r²SCAN run on orthorhombic Lu3O7Ta (space group C222_1) finished: gap slope with pressure = -3.7 meV/GPa, calculated gap slope with log volume = 0.57 eV, hydrostatic bulk modulus = 156 GPa
r²SCAN run on monoclinic Ca2Ga3Pd2 (space group C2/m) finished: interband ε2 (3 eV) = 8.8, interband ε2 (5 eV) = 5.5
r2SCAN+rVV10 shifted to the HSE06 gap run on monoclinic C19H18O2 (space group Cc) finished: refractive index at 589 nm (along b) = 1.75, refractive index at 589 nm (at 8° from c) = 1.80, refractive index at 589 nm (nearly perpendicular to the bc plane) = 2.06
r2SCAN+rVV10 run on triclinic C6H9ClCuN2O4 (space group P-1) finished: gap slope with pressure = -46.8 meV/GPa, calculated gap slope with log volume = 0.89 eV, calculated least direct gap slope with log volume = 0.54 eV, log moment slope with log volume = 0.05, hydrostatic bulk modulus = 19.0 GPa
r2SCAN+rVV10 run on triclinic C20H14O4 (space group P-1) finished: distance to the next valence band = 0.13 eV
HSE06 run on orthorhombic Ca3S4Sr (space group Cmmm) finished: calculated band gap = 3.40 eV
r2SCAN+rVV10 run on rhombohedral Cs3Np3S8Zr (space group R-3m) finished: mean Bader charge (Cs) = 0.80 e, mean Bader charge (Np) = 1.88 e, mean Bader charge (Zr) = 2.19 e, mean Bader charge (S) = -1.28 e
r2SCAN+U+rVV10 run on tetragonal Cl4KV (space group I4_1/amd) finished: quadrupole coupling size (V) = 1.72 MHz, highest NQR line (V) = 0.368 MHz, field gradient Vzz (Cl) = 9.02 ×10²¹ V/m², field gradient's asymmetry (Cl) = 0.14, quadrupole coupling size (Cl) = 17.8 MHz, highest NQR line (Cl) = 8.93 MHz
r²SCAN run on monoclinic Ni6Pt2V (space group C2/m) finished: bulk modulus = 227 GPa
r2SCAN+U run on cubic AgCeFr2I6 (space group Fm-3m) finished: magnetic moment = 0.10 μB per atom
r2SCAN+rVV10 run on hexagonal AuCl2Cs (space group P6_3/mmc) finished: electrons per atom (filled shells, Cs 5p) = 6.0, band centre from the valence band top (filled shells, Cs 5p) = -6.70 eV, electrons per atom (filled shells, Au 5d) = 9.6, band centre from the valence band top (filled shells, Au 5d) = -1.47 eV, electrons per atom (filled shells, Cl 3p) = 5.6, band centre from the valence band top (filled shells, Cl 3p) = -2.09 eV
r²SCAN run on tetragonal FMnSbSr (space group P4/nmm) finished: electrons per atom (filled shells, Mn 3d) = 5.5, band centre from the valence band top (filled shells, Mn 3d) = -3.16 eV, electrons per atom (filled shells, Sb 5s) = 1.7, band centre from the valence band top (filled shells, Sb 5s) = -9.25 eV, electrons per atom (filled shells, Sb 5p) = 4.5, band centre from the valence band top (filled shells, Sb 5p) = -2.24 eV